{"formula": "gas-phase dissociation SiH(OMe) → SiH + OCH3", "xc": "CCSD(T)//ωB97X-D3(BJ)", "remark": "not checked against measurements", "D_0 [eV]": 4.68}
{"formula": "bixbyite In2O3", "sg": "Ia-3", "case": "Na on In's site, charge -1, spin 1/2, on the In site with 6 O at a mean 2.18 Å, about C1 symmetry, nucleus: In with 6 O at 2.12 to 2.22 Å, 2.16 Å from the atom with the most spin", "xc": "hybrid DFT (HSE06)", "remark": "this charge is never the stable one; the isotropic part lacks core polarization", "¹¹⁵In hyperfine A-tensor eigenvalue with the smallest absolute value [MHz]": -103, "A(¹¹⁵In) principal value (second largest in magnitude) [MHz]": -108, "largest-magnitude principal component of the indium-115 hyperfine interaction [MHz]": -113}
{"formula": "As substituting for Si at the coincidence interface of C54 TiSi2(001) with two sheets of graphene", "case": "one solute atom per 0.59 nm², matched at 1:4 surface cells, rotated by 0.1°, graphene strained by -2.8% and -3.4%, with a the shortest axis and c the longest", "xc": "r²SCAN+rVV10", "remark": "not checked against measurements; an idealized interface, with no sites tried inside the graphene", "E_FS^seg, bulk TiSi2 substitutional site to TiSi2 fracture surface (negative if bound) [eV]": -0.80}
{"formula": "a-MoO3 surface (4.1 OH nm⁻²) representing the native oxide of molybdenum", "case": "reaction O-H* + SiMe3(NMe2) → O-SiMe3* + HNMe2 (SiMe3(NMe2) = (dimethylamino)trimethylsilane), surface cell area 1.46 nm²", "xc": "HSE06-D3(BJ)//r²SCAN+rVV10", "remark": "not checked against measurements; one patch of a glass that a learned potential made", "overall reaction energy, separated reactants to separated products [eV]": -1.01}
{"formula": "reaction AlH2(Me-amd)* → AlH(Me-amd)* + H* on Al/Co-terminated CoAl(110)", "case": "Me-amd: N,N'-dimethylacetamidinate", "xc": "r²SCAN+rVV10//rev-vdW-DF2", "remark": "this method puts whole depositions too far uphill; the slab's lower magnetic state isn't used", "energy change of the surface reaction, each species adsorbed on its own [eV]": -0.08}
{"formula": "gas-phase reaction GeMe3(O2CH) → GeMe3 + O2CH", "xc": "PBE0-D3(BJ)", "shortest Ge-O distance to the leaving group in the reactant geometry [angstrom]": 1.858, "longest Ge–O distance to the leaving group in the reactant [angstrom]": 2.957, "total WMBO to the leaving ligand": 0.66, "inverse compliance constant of the breaking bond [N/m]": 250, "q_Bader(leaving ligand) in the reactant [e]": -0.72, "electronic dissociation energy to unrelaxed fragments [kJ/mol]": 457}
{"formula": "gas-phase reaction Mo(acac)3 → Mo(acac)2 + acac", "case": "acac: acetylacetonato", "xc": "r²SCAN-D4//PBE0-D3(BJ)", "remark": "not checked against measurements", "enthalpy of bond dissociation at 298 K [kJ/mol]": 404.0}
{"formula": "gaseous B(NH3)", "case": "name: ammineboron", "xc": "ωB97M-V//ωB97X-D3(BJ)", "B 2s component of the MO hosting the attached electron after dissociation of the anion [%]": 56, "B 2p component of the MO hosting the attached electron after dissociation of the anion [%]": 29, "H 1s component of the MO hosting the attached electron after dissociation of the anion [%]": 4, "fraction of the fragmented anion's excess-electron orbital lying outside the occupied free-atom shells [%]": 8, "√⟨r²⟩ for the orbital holding the added electron in the fragmented anion [angstrom]": 1.5}
{"formula": "reaction Ir(chd)* → Ir(cyclo[CH2CHCHCHCHCH])* + H* on Ir(111)", "case": "chd: 1,3-cyclohexadiene", "xc": "optB88-vdW//rev-vdW-DF2", "remark": "the same calculation in rev-vdW-DF2 missed its lab check", "forward activation barrier from the adsorbed reactant [eV]": 0.58}
{"formula": "tetragonal (P42/nmc) Hf0.25Zr0.75O2 with Ge on 3.12% of the cation sites", "case": "stress-free, one quasi-random Zr24Hf7GeO64 cell", "xc": "DFT (LDA)", "remark": "the same calculation in r2SCAN+rVV10 missed its lab check", "average clamped static dielectric constant": 36.5, "minimum principal value of the static relative permittivity tensor at fixed strain": 21.5, "intermediate principal component of the static permittivity tensor (clamped)": 43.7, "largest principal static relative permittivity ε^S": 44.4}
{"formula": "amorphous 3:1:1 indium-gallium-zinc oxide", "case": "O atom (bonded to 2 In, 1 Ga and 1 Zn at 1.87 to 2.40 Å), pristine structure from quench run 1", "xc": "HSE06 on r²SCAN geometries", "remark": "such values missed their lab check; a learned potential made the glass", "¹⁷O NMR quadrupolar coupling parameter C_Q [MHz]": -3.15}
{"formula": "amorphous InGaZnO4", "case": "O atom (bonded to 2 In and 2 Zn at 1.97 to 2.19 Å), defect-free, quenched sample 1", "xc": "LAK on r²SCAN geometries", "remark": "such values missed their lab check; a learned potential made the glass", "¹⁷O NMR quadrupolar coupling parameter C_Q [MHz]": -2.94}